{"formula": "Co-Cu compound Co4Cu3", "sg": "#139", "case": "-1% uniaxial strain along [100]", "xc": "PBEsol+DMFT", "largest lasting moment of a d shell in the paramagnet [μB]": 0.835, "largest instantaneous moment of a d shell [μB]": 1.610, "mass enhancement of the quasiparticles": 2.367}
{"formula": "BaSrCaFeO6", "sg": "#131", "xc": "PBEsol+DMFT", "largest lasting moment of a d shell in the paramagnet [μB]": 2.662, "largest instantaneous moment of a d shell [μB]": 2.963}
{"formula": "MnCo4Pd", "sg": "P3m1", "xc": "PBEsol+DMFT", "largest lasting moment of a d shell in the paramagnet [μB]": 1.795, "largest instantaneous moment of a d shell [μB]": 2.680, "mass enhancement of the quasiparticles": 2.343}
{"formula": "potassium lanthanum titanium oxide (KLaTi2O6)", "sg": "#12", "xc": "PBEsol+DMFT", "largest lasting moment of a d shell in the paramagnet [μB]": 0.013, "largest instantaneous moment of a d shell [μB]": 1.201}
{"formula": "silver cobalt tin sulfide (Ag2CoSnS4)", "sg": "#82", "case": "-1% biaxial strain in the (001) plane", "xc": "PBEsol+DMFT", "largest lasting moment of a d shell in the paramagnet [μB]": 2.774, "largest instantaneous moment of a d shell [μB]": 2.830}
{"formula": "ZrPt2Ni", "sg": "I4/mmm", "xc": "PBEsol+DMFT", "largest lasting moment of a d shell in the paramagnet [μB]": 0.177, "largest instantaneous moment of a d shell [μB]": 1.013, "mass enhancement of the quasiparticles": 1.324}
{"formula": "Co-Pt-Ag-Al compound CoPtAg2Al4", "sg": "#99", "xc": "PBEsol+DMFT", "largest lasting moment of a d shell in the paramagnet [μB]": 0.335, "largest instantaneous moment of a d shell [μB]": 1.333, "mass enhancement of the quasiparticles": 1.388}
{"formula": "RhPd", "sg": "I41/amd", "case": "+3% uniaxial strain along [001]", "xc": "PBEsol+DMFT", "largest lasting moment of a d shell in the paramagnet [μB]": 0.272, "largest instantaneous moment of a d shell [μB]": 1.318, "mass enhancement of the quasiparticles": 1.309}
{"formula": "Ag-Au-Ni-Sn compound AgAuNiSn", "sg": "#156", "xc": "PBEsol+DMFT", "largest lasting moment of a d shell in the paramagnet [μB]": 0.055, "largest instantaneous moment of a d shell [μB]": 0.945, "mass enhancement of the quasiparticles": 1.208}
{"formula": "FeNb2Se6", "sg": "C2/m", "xc": "PBEsol+DMFT", "largest lasting moment of a d shell in the paramagnet [μB]": 2.281, "largest instantaneous moment of a d shell [μB]": 2.525}
{"formula": "iron telluride (FeTe)", "sg": "#225", "case": "on the lattice of GaTe", "xc": "PBEsol+DMFT", "largest lasting moment of a d shell in the paramagnet [μB]": 2.997, "largest instantaneous moment of a d shell [μB]": 3.074}
{"formula": "Mn-Al compound MnAl2", "sg": "#123", "case": "on the lattice of MnGa2", "xc": "PBEsol+DMFT", "largest lasting moment of a d shell in the paramagnet [μB]": 1.269, "largest instantaneous moment of a d shell [μB]": 2.260, "mass enhancement of the quasiparticles": 2.755}
{"formula": "Ni-Co-Al compound Ni2CoAl3", "sg": "#156", "xc": "PBEsol+DMFT", "largest lasting moment of a d shell in the paramagnet [μB]": 0.793, "largest instantaneous moment of a d shell [μB]": 1.579, "mass enhancement of the quasiparticles": 2.018}
{"formula": "ruthenium cobalt lead oxide (RuCoPbO6)", "sg": "#149", "xc": "PBEsol+DMFT", "largest lasting moment of a d shell in the paramagnet [μB]": 1.195, "largest instantaneous moment of a d shell [μB]": 1.998}
{"formula": "manganese iridium germanide (MnIr2Ge)", "sg": "#225", "xc": "PBEsol+DMFT", "largest lasting moment of a d shell in the paramagnet [μB]": 3.784, "largest instantaneous moment of a d shell [μB]": 3.903}
{"formula": "MnPd2In", "sg": "I4/mmm", "xc": "PBEsol+DMFT", "largest lasting moment of a d shell in the paramagnet [μB]": 3.883, "largest instantaneous moment of a d shell [μB]": 3.972}
{"formula": "TiVSnS6", "sg": "R3", "xc": "PBEsol+DMFT", "largest lasting moment of a d shell in the paramagnet [μB]": 0.552, "largest instantaneous moment of a d shell [μB]": 1.834, "mass enhancement of the quasiparticles": 1.441}
{"formula": "iron gallium selenide (Fe2Ga2Se5)", "sg": "#164", "xc": "PBEsol+DMFT", "remark": "not the ground state", "largest lasting moment of a d shell in the paramagnet [μB]": 3.800, "largest instantaneous moment of a d shell [μB]": 3.833}
{"formula": "barium cobalt germanide (BaCo2Ge)", "sg": "#194", "xc": "PBEsol+DMFT", "largest lasting moment of a d shell in the paramagnet [μB]": 0.634, "largest instantaneous moment of a d shell [μB]": 1.483, "mass enhancement of the quasiparticles": 2.134}
{"formula": "Zr2NiSbP", "sg": "#194", "xc": "PBEsol+DMFT", "largest lasting moment of a d shell in the paramagnet [μB]": 0.036, "largest instantaneous moment of a d shell [μB]": 0.985, "mass enhancement of the quasiparticles": 1.035}
{"formula": "Nb-Mn-Co-Zn compound Nb3Mn5Co3Zn", "sg": "#156", "xc": "PBEsol+DMFT", "largest lasting moment of a d shell in the paramagnet [μB]": 0.790, "largest instantaneous moment of a d shell [μB]": 2.164, "mass enhancement of the quasiparticles": 1.570}
{"formula": "Sr2Ni2As2N", "sg": "C2/m", "case": "+2% uniaxial strain along [001]", "xc": "PBEsol+DMFT", "largest lasting moment of a d shell in the paramagnet [μB]": 0.113, "largest instantaneous moment of a d shell [μB]": 1.083, "mass enhancement of the quasiparticles": 1.247}
{"formula": "Sc4FeZnAlGa", "sg": "R3m", "xc": "PBEsol+DMFT", "largest lasting moment of a d shell in the paramagnet [μB]": 0.523, "largest instantaneous moment of a d shell [μB]": 1.815, "mass enhancement of the quasiparticles": 1.205}
{"formula": "Ni-Pd-Au compound Ni8PdAu3", "sg": "#187", "xc": "PBEsol+DMFT", "largest lasting moment of a d shell in the paramagnet [μB]": 0.593, "largest instantaneous moment of a d shell [μB]": 1.051, "mass enhancement of the quasiparticles": 3.187}